First-principles data

Formula; Case; Theory; Remark; Result
β-Si3N4(0001) with NH2 and NH coverages of 6.0 and 6.0 nm⁻²; band of the scissor of CH2 bonded to C and Si (one mode per cell) at the reacting site after the step N-H* + Si(nPr)(OMe)3 → N-Si(nPr)(OMe)2* + MeOH, cell area 1.5 nm²; GGA-PBEsol; "not checked against measurements; the product may have lower forms; rough, from few k-points"; sum of the two in-plane components of the infrared intensity per cell 1.5 km/mol
hydroxylated α-cristobalite SiO2(101) (single silanols, 4.9 OH/nm²); band of the C-C stretch of CH3 bonded to C (one mode per cell) at the reacting site after the step O-MoCl4* + AlEt3 → O-MoEtCl3* + AlEt2Cl (earlier: MoCl5 binds at O-H and loses Cl as HCl), cell area 1.6 nm²; rev-vdW-DF2; "not checked against measurements; the product may have lower forms"; IR intensity per cell with the field normal to the surface 3.7 km/mol
otherwise clean Si(001)-(2×1) surface; band of the symmetric Ge-Si stretch of SiH2 bonded to two Ge (one mode per cell) at the reacting site before the step SiH2* → SiH* + H* (bridging neighbouring atoms of two dimers in one row (Ge and Ge)), cell area 2.4 nm²; GGA-PBEsol; "not checked against measurements; less sure, as it couples to atoms that were held"; IR intensity per cell with the field normal to the surface 0.2 km/mol
bare GaN(10-10); "band of the antisymmetric deformation of CH3 bonded to N (mixed with the umbrella of CH3 bonded to N; 17 modes per cell) at the reacting site after the step Hf(NMe2)4 → Hf(NMe2)3* + NMe2*, cell area 1.0 nm²"; GGA-PBEsol; "not checked against measurements; the product may have lower forms"; IR intensity per cell with the field normal to the surface 22 km/mol
Ru(0001), with a quarter layer of O in hcp hollows (2×2); band of the umbrella of CH3 bonded to Al and Ru (one mode per cell) at the reacting site after the step AlMe3 → AlMe2* + Me*, 1.0 nm² cell; r2SCAN+rVV10; "not checked against measurements; the product may have lower forms"; IR intensity per cell with the field normal to the surface 1.0 km/mol
a-InGaZnO4 terminated by OH at an areal density of 6.9 nm⁻²; "band of the bend of OH bonded to Ga and In (the lower in wavenumber of 2 such; one mode per cell) at the reacting site after the step O-H* + HfCl4 → O-HfCl3* + HCl, cell area 1.2 nm²"; GGA-PBEsol; "not checked against measurements; one small patch, and a learned potential made the glass; the product may have lower forms"; IR intensity per cell with the field normal to the surface 7.6 km/mol
hydroxylated α-Al2O3(0001), with 15.3 bridging OH per nm²; "band of the O-H stretch of hydrogen-bonded OH bonded to two Al (the higher in wavenumber of 2 such; one mode per cell) at the reacting site after the step O-SiMe3* + ZnEt2 → O-ZnEt* + SiMe3Et (earlier: SiMe3(NMe2) binds at O-H and loses NMe2 as HNMe2), 1.4 nm² cell"; r2SCAN+rVV10; "not checked against measurements; the product may have lower forms"; IR intensity per cell with the field normal to the surface 1.1 km/mol